Calculated properties

transition-state theory on ωB97M-V//r2SCAN+rVV10 gives the reaction O-[C3H9Si]* + InMe3 → O-InMe2* + [C3H9Si]Me (InMe3 = trimethylindium) at a full inhibitor layer of (dimethylamino)trimethylsilane (bound by SiMe3(NMe2) + H* → SiC3H9* + C2H7N; 2.5 per nm²) on amorphous HfO2 with 6.7 OH per nm² (1.19 nm² cell, gas at 10 Pa) (remark: not checked against measurements; from a constrained structure, not a true saddle; one patch of a glass that a learned potential made; with estimated vibrations) a log10 of the rate constant from the adsorbed state in s⁻¹ at 250 °C of -4.0.
transition-state theory on optB88-vdW//r2SCAN+rVV10 gives the reaction [C4H9S]* + Mo(CO)6 → [C4H9S]Mo(CO)5* + CO at a full inhibitor layer of butanethiol (bound by BuSH → C4H9S* + ½ H2; 5.6 per nm²) on clean TiN(100) surface (1.78 nm² slab cell, gas phase at 10 Pa) (remark: not checked against measurements; from a constrained structure, not a true saddle; the reference layer relaxed to a lower form; with estimated vibrations) a log10 of the reaction probability at 250 °C of -52.3.